The band of the Hf-N stretch of N bonded to two C and Hf (mixed with the skeletal bend at N bonded to two C and Hf; rock of CH3 bonded to N; the 3rd highest in wavenumber of 3 such; one mode per cell) at the reacting site after the step O-H* + Hf(NEtMe)4 → O-Hf(NEtMe)3* + HNEtMe on amorphous SiO2 surface with 4.1 OH groups per nm² (1.5 nm² cell) was studied in rev-vdW-DF2 (remark: such values missed their lab check in r2SCAN+rVV10; one small patch, and a learned potential made the glass; the product may have lower forms), where its vibrational frequency in the harmonic approximation equals 476 1/cm.
The band of the bend of SiH bonded to three Si (4 modes per cell) at the reacting site after the step SiH2Cl* → SiH* + HCl(g) (at two bonded surface atoms (Si-SiH2Cl and Si-H)) on otherwise H-terminated Si(110) (1.3 nm² cell) was studied in PBEsol (remark: the product may have lower forms), where its intensity-weighted band centre (harmonic) equals 584 1/cm.